Simulation summary

1. first transition state in the aqueous cleavage of the Sn-N bond of Sn(OH)3-NHSn(OH)3 (a cluster model of the oxidised surface of a nitride of Sn) by F⁻, 3 further explicit waters, etchant at 1 mol/L, a path on which the metal first binds the new group; at this point: Sn-F forms and H transfer: ωB97M-V/SMD//B3LYP-D4 WBI of the Sn–N bond to the leaving group 0.48, intrinsic atomic orbital (IAO) charge on the Sn center 1.92 e, IAO partial charge of the leaving nitrogen atom -0.95 e, WBI of the forming Sn–F bond 0.06